According to r²SCAN+rVV10, a C atom (in C16H41N4Ta; bonded to 2 H, N and C; one of 6 alike) of reacted Ta(NtBu)(NEt2)3 (turned into C16H41N4Ta (with H2 from the slab, on O)) on amorphous Al2O3 surface with OH at an areal density of 7.2 nm⁻² (areal coverage of 0.45 per square nanometer) (remark: one small patch, and a learned potential made the glass; the surface is metastable, as it has a lower form; other products may be lower) has a smallest bonded C–H distance of 1.09 Å, a length of the longest carbon–hydrogen bond of 1.10 Å, a d_C-N of 1.49 Å, a length of the C–C bond of 1.52 Å and a height above the topmost non-hydrogen atom of the adsorbate-free surface of 0.9 Å.